Simulation summary

When Ti replacing W at a ⟨100⟩ dislocation of edge character in W (Im-3m) (Burgers vector ⟨100⟩, line along ⟨011⟩, glide plane (011), one defect per 8.9 Å of line) is calculated with r2SCAN on PBEsol geometries (remark: this method missed its lab check), the Eb to the dislocation, positive if attractive is 0.28 eV.

When a Zn atom (bonded to 4 O; 2.57 Å from the defect) (the higher in coupling of 2 such) at interstitial H (charge +1; as a hydroxyl; nearest metals Zn at 2.3 Å, Zn at 2.3 Å, Zn at 2.5 Å, Zn at 2.6 Å and Zn at 2.6 Å) in amorphous GaZnO_x (Ga/Zn = 1/5) is calculated with LAK on r2SCAN geometries (remark: such values missed their lab check; a learned potential made the glass), the zinc-67 quadrupolar coupling C_Q is 32.3 MHz.

When C_i in monoclinic ZrO2 (P2_1/c) (net spin 0 μB at charge +2 and 1 μB at charge +1) is calculated with HISS (remark: one charge is never the lowest (negative U)), the configuration-coordinate difference ΔQ between the q = +2 and q = +1 equilibrium geometries is 2.20 amu^½ Å and the maximum atomic displacement between charge states +2 and +1 is 0.17 angstrom.

We ran RPBE on a 2-atom Mn cluster on the bare RuAl(110) surface (lowest form found, unreacted with the surface) (remark: the same calculation in r2SCAN+rVV10 missed its lab check) and found that its cluster binding energy per atom vs. separated adatoms on the surface (positive = bound) is 0.07 eV, its energy to remove one atom from the cluster as an isolated adatom is 0.13 eV and its Eb/n relative to isolated gas-phase atoms (positive = bound) is 3.03 eV.

We ran r2SCAN+rVV10 on the band of the Si-O stretch of OH bonded to Hf and Si (mixed with the torsion of OH bonded to Si; 2 modes per cell) at the reacting site before the step Hf-O-H* + Zr(NMe2)4 → Hf-O-Zr(NMe2)3* + HNMe2 (earlier: HfCl4 binds at O-H and loses Cl as HCl, then H2O replaces the grafted group's Cl with OH, releasing HCl (three times)) on (101) surface of α-cristobalite SiO2 with 4.9 Q³ silanols/nm² (1.6 nm² cell) (remark: such values missed their lab check in r2SCAN+rVV10) and found that its harmonic frequency ω of the band's lowest-frequency mode is 839 cm^-1, its upper end of the band's harmonic frequency range is 857 cm^-1, its harmonic frequency (E ⊥ surface) is 856 cm^-1 and its harmonic wavenumber for an electric field parallel to the surface is 842 cm^-1.

When a Zn atom (with a share of the trapped electrons; neighbours O at 1.99, 2.00 and 2.11 Å; nearest metal Ga at 2.37 Å; 1.74 Å from the defect) at an O vacancy holding one H (charge -1; as H on metal; the missing O was bonded to 2 Ga and 1 Zn; nearest metals Ga at 1.6 Å, Zn at 1.7 Å, Ga at 1.9 Å, Ga at 2.9 Å and Zn at 3.4 Å) in In-Ga-Zn oxide (amorphous, 1:3:2 metal atomic ratio) is calculated with HSE06 on r2SCAN geometries (remark: such values missed their lab check; a learned potential made the glass; it may ionize in a larger cell; metals trap two of the electrons, and in HSE06 such forms are almost never as stable as charge +1), the zinc-67 quadrupolar coupling C_Q is 14.0 MHz and the ηQ is 0.68.

When the formation of Rh(N(CH3)2)Cl2 and Al(N(CH3)2)2Cl from RhCl3 and Al(N(CH3)2)3 via gas-phase ligand exchange is calculated with ωB97X-D3(BJ), the Al–N interatomic distance for the bond undergoing reaction in the second reactant is 1.78 angstrom, the Al-N Mayer BO (reacting bond, reactant 2) is 1.11 and the Hirshfeld partial charge on the Al atom of the second reactant is 0.58 e.

When the aqueous cleavage of the Si-O bond of Si(OH)3-OPO(OH)2 (a cluster model of phosphosilicate glass) by HF (3 further explicit waters, etchant at 1 mol/L, associative path) is calculated with PBE0-D3(BJ)/SMD//B3LYP-D4 (remark: this method missed its lab check), the free energy of the adduct intermediate relative to the isolated reactants at 25 °C is -24.8 kJ/mol.

When Pd on Al's site in MgAl2O4 spinel (Fd-3m) is calculated with r2SCAN with HSE06 band edges (remark: less sure for a partly filled d or f shell; the host's gap may be too narrow), the (+/0) thermodynamic transition level above the valence band edge is 3.20 eV, the (+/0) thermodynamic transition level below the conduction band edge is 3.98 eV, the (0/-) thermodynamic transition level above the valence band edge is 3.97 eV, the (0/-) thermodynamic transition level below the conduction band edge is 3.21 eV, the (-/2-) thermodynamic transition level above the valence band edge is 5.79 eV and the (-/2-) thermodynamic transition level below the conduction band edge is 1.39 eV.

When the reaction IrCl(CO)3* → Ir(CO)3* + Cl* on Si-terminated IrSi(011) (axes b < a < c) precovered with 3.8 N(CH3)2 per nm² (1.57 nm² cell) is calculated with harmonic transition-state theory on optB88-vdW//rev-vdW-DF2 (remark: the same calculation in rev-vdW-DF2 missed its lab check on clean surfaces' barriers; any barrier to entering the layer is left out; may be too fast, as any rise to the separated fragments isn't counted), the log₁₀ of the reaction probability per gas-surface collision at 300 °C, without blocking by the layer is 0.0.

We ran r²SCAN on Ga segregated at the Σ9 (221)[1-10] symmetric tilt grain boundary in fcc Cu (one solute atom per 0.77 nm²) (remark: this method missed its lab check) and found that its minimum segregation energy over all sites, relative to a substitutional site in bulk Cu (negative if bound) is -0.10 eV.

When the ligand transfer O* + POCl3 → O-POCl2* + Cl*, which hands Cl to a top In atom (originally bonded to 5 O) on bare bixbyite In2O3(111) (1.78 nm² cell) is calculated with rev-vdW-DF2//r2SCAN+rVV10 (remark: not checked against measurements; the ligand ends on another atom), the reaction energy from the separated reactants to the product is -2.57 eV and the minimum ΔE_rxn over the sites sampled (separated reactants → product) is -2.90 eV.